According to r2SCAN, monoclinic Cu$_3$As$_4$O$_6$F$_6$ in Cm, #8 has a ΔE to next VB (same spin) of 0.28 eV.
According to r2SCAN, monoclinic TlAu(IO$_3$)$_4$ in C2, #5 has a Tl-site V$_{zz}$ of 6.11 ×10²¹ V/m² and an EFG asymmetry parameter η at the Tl site of 0.48.
At the r2SCAN+rVV10 level, trigonal Cs$_3$Rb(SeO$_3$)$_2$ in P$\bar{3}$m1, #164 shows an electron DOS mass m$_{de}$ of 4.7 m_e, an effective conduction band density of states (300 K) of 2.5e+20 cm⁻³, a splitting between the lowest and second-lowest conduction bands of 0.00 eV, a m$_h$ of 4.7 m_e, a DOS effective mass m*$_{DOS}$ (holes) of 9.9 m_e and a N$_V$ (300 K) of 7.8e+20 cm⁻³.
At the r2SCAN+rVV10 shifted to the HSE06 gap level, monoclinic FrCrP$_2$S$_7$ in C2, #5 shows a long-wavelength refractive index of 2.23, a high-frequency dielectric constant ε$_∞$ of 4.99, a refractive index at a wavelength of 589 nm of 2.34, an optical anisotropy Δn in the long-wavelength limit of 0.180, an optical anisotropy Δn (589 nm) of 0.230 and an Abbe value of 14.